compound; space group; system; theory; remark; result
TiWSi4; Amm2; +1% uniaxial strain along [100]; PET-MAD-S 1.6 (machine-learned potential); -; "total energy per atom referenced to zero strain 0.637 meV atom⁻¹; uniaxial stress (+ tensile, − compressive) 1.389 GPa"
Tl3Mg; P6_3/mmc; -; PET-OMAD-S (machine-learned potential); -; cell volume per atom 26.5 Å³/atom
Ge3Si; P-3m1; -; HSE06 hybrid DFT; -; calculated minimum direct energy gap 0.748 eV
MnCoNi; P3m1; -; GGA-PBEsol; doubtful; net magnetic moment μ 0.34 μB/atom
Be; P63/mmc; -0.8% biaxial strain in the (0001) plane; PET-OMAD-S (machine-learned potential); without LO-TO splitting; top zone-centre optical mode 710 cm⁻¹
AgCu2Sn; P4/mmm; -; DFT-LDA; -; cell volume per atom 15.0 Å³/atom
GeHf2O6; C222; +1.5% (100) biaxial strain; PET-OMat-S (machine-learned potential); -; cell volume per atom 22.4 Å³/atom
HfNbTi2O8; Cm; -; SevenNet-l3i5 (machine-learned potential); -; "isotropic shear modulus μ (Hill approximation) 48.22 GPa; VRH-averaged elastic modulus E 132.0 GPa"
Sr5Rh10Ni4B10; Fmmm; -; GGA-PBE; -; net magnetic moment μ 0.00 μB/atom
TiHf2NbSi4; Pmmm; -; GGA-PBEsol; -; enthalpy of formation -0.52 eV per atom
GaAlN2; P3m1; +1% strain applied along the [11-20] axis; DFT-LDA; -; cell volume per atom 10.9 Å³/atom
Y2ScNbO7; Cm; -; HSE06 hybrid DFT; -; calculated minimum direct energy gap 5.821 eV